Calculated properties

At the r2SCAN+rVV10 level, a nanosheet of Br6 Ge2 Pb1 (C2/m, no. 12) (1-layer slab) shows a CBM depth below vacuum of 4.12 eV.
At the PBEsol level, Co3 Pd1 (Pm-3m, no. 221) shows a net spin moment of 1.38 Bohr magnetons per atom.
At the PET-OMat-S (machine-learned potential) level, a (110)-oriented Ir1 Mg1 Ru1 Sn1 surface (F-43m, no. 216) (6.7 Å thick film) shows a γ_surf of 1.59 J m⁻².
At the r2SCAN level, Cr1 Pd4 (I4/m, no. 87) (remark: not the ground state) shows an average DOS within approximately ±0.2 eV of the Fermi level of 1.137 states/eV per atom, a spin polarisation in the vicinity of the Fermi level of 71.07 % and a maximum spin magnetic moment on a single atom of 3.488 Bohr magnetons.